Calculated properties

When Nb2Pd (space group P-3m1) is calculated with r²SCAN, the formation energy is 0.1 eV/atom. When Ca7Tl3N2 (space group Cmmm) is calculated with phonons alone in r²SCAN, at 300 K, the mean free path of electrons at 300 K in r2SCAN is 6.5 nm. We ran r²SCAN+rVV10, from the optical spectrum on CsNa4Bi4 (space group P4/mmm) and found that its plasma energy of the free electrons is 5.81 eV. When Ag2CuTaSe4 (space group P-42m) is calculated with r²SCAN, the formation energy is -0.5 eV/atom. We ran r²SCAN on LaYb (space group Pm-3m) and found that its volume is 37 Å³/atom. We ran r²SCAN+rVV10 on TlNdS2 (space group R-3m) and found that its formation energy is -1.7 eV/atom. When Pb2O (space group P42/mnm) is calculated with rev-vdW-DF2, the net magnetic moment is 0.0 μB/atom. When Mo3P (space group I-42m) is calculated with PBEsol, Reuss's bound at 300 K, the Reuss bulk modulus at 300 K by PBEsol is 268.9 GPa.